{"compound": "Si/Ti co-substituted Pca2₁ ZrO2 (Si on 3.12% of cation sites, Ti on 3.12% of cation sites)", "system": "fully relaxed, one Zr30SiTiO64 SQS, lowest unconstrained polarization switching pathway found for 32 f.u.", "method": "HSE06 on r2SCAN+rVV10 geometries", "remark": "the polar phase is strongly distorted", "calculated bandgap energy (at the transition state) [eV]": 4.96}
{"compound": "monoclinic P21/c Hf0.5Zr0.5O2 co-doped with Ba (3.12%) and Ta (6.25%) on the cation sublattice", "system": "stress-free, Zr15Hf14Ta2BaO64 SQS supercell, one configuration", "method": "DFT-HSE06", "remark": "not checked against measurements", "calculated bandgap energy (counting any defect levels) [eV]": 4.91}
{"compound": "monoclinic (P21/c) ZrO2 with Ca on 3.12% of the cation sites, compensating vacancies on 1.56% of the O sites and uncompensated vacancies on 3.12% of the O sites", "system": "stress-free, one quasi-random Zr31CaO61 cell", "method": "HSE06 on r2SCAN+rVV10 geometries", "remark": "not checked against measurements; a structure wasn't relaxed in its final electronic state", "calculated bandgap energy (counting any defect levels) [eV]": 1.14}
{"compound": "wurtzite Al0.67Sc0.33N with Ca on 4.17% of the cation sites and Hf on 4.17% of the cation sites", "system": "stress-free, one quasi-random Al28Sc16Hf2Ca2N48 cell", "method": "DFT-HSE06", "remark": "this method missed its lab check", "calculated bandgap energy (counting any defect levels) [eV]": 4.19}
{"compound": "tetragonal (P42/nmc) HfO2 with La on 6.25% of the cation sites and V on 6.25% of the cation sites", "system": "stress-free, one quasi-random Hf28La2V2O64 cell", "method": "HSE06 on r2SCAN+rVV10 geometries", "remark": "not checked against measurements; the tetragonal cell is distorted, and is tetragonal only on average", "calculated bandgap energy (counting any defect levels) [eV]": 3.77}
{"compound": "(Nd, Al) co-substituted perovskite BaTiO3 (4 Nd on Ba sites and 4 Al on Ti sites per 8 formula units)", "system": "one SQS, cell shape and volume relaxed to zero stress, space group Cc", "method": "r2SCAN+rVV10", "remark": "not checked against measurements; 4f levels left out", "calculated bandgap energy [eV]": 2.67}
{"compound": "orthorhombic antipolar HfO2 (space group No. 61, Pbca) containing strontium on 3.12% and tungsten on 3.12% of its cation sites", "system": "stress-free, Hf30SrWO64 SQS supercell, one configuration", "method": "HSE06 on r2SCAN+rVV10 geometries", "remark": "not checked against measurements", "calculated bandgap energy (counting any defect levels) [eV]": 3.77}
{"compound": "orthorhombic antipolar Hf0.5Zr0.5O2 (space group No. 61, Pbca) containing calcium on 6.25% and tantalum on 12.5% of its cation sites", "system": "stress-free, Hf13Zr13Ta4Ca2O64 SQS supercell, one configuration", "method": "HSE06 on r2SCAN+rVV10 geometries", "remark": "not checked against measurements", "calculated bandgap energy (counting any defect levels) [eV]": 4.82}
{"compound": "AgScP2S6 (monolayer, CuInP2S6-type)", "system": "polarization up, relaxed from polar initial positions", "method": "DFT (LDA)", "remark": "not checked against measurements; it has no polar well", "calculated bandgap energy [eV]": 1.78}
{"compound": "MgCl2 on PtS2 (antiparallel heterobilayer, AbC AcB stacking)", "system": "sites labeled bottom to top, uppercase for anions and lowercase for cations, strained to the same lattice parameter", "method": "r2SCAN+rVV10", "remark": "not checked against measurements", "calculated bandgap energy [eV]": 1.99}
{"compound": "Sr/Mo co-substituted Pca2₁ HfO2 (Sr on 6.25% of cation sites, Mo on 6.25% of cation sites)", "system": "fully relaxed, one Hf28Sr2Mo2O64 SQS, lowest unconstrained polarization switching pathway found for 32 f.u.", "method": "HSE06 on r2SCAN+rVV10 geometries", "remark": "the saddle is unconfirmed", "calculated bandgap energy (at the transition state) [eV]": 3.41}
{"compound": "orthorhombic antipolar ZrO2 (space group No. 61, Pbca) containing magnesium on 6.25% of its cation sites and charge-balancing oxygen vacancies on 3.12% of its O sites", "system": "epitaxially strained to the (001) plane of the polar phase at -2% biaxial strain, in its own lowest-energy orientation, single Zr30Mg2O62 SQS", "method": "HSE06 on r2SCAN+rVV10 geometries", "remark": "not checked against measurements", "calculated bandgap energy (counting any defect levels) [eV]": 5.26}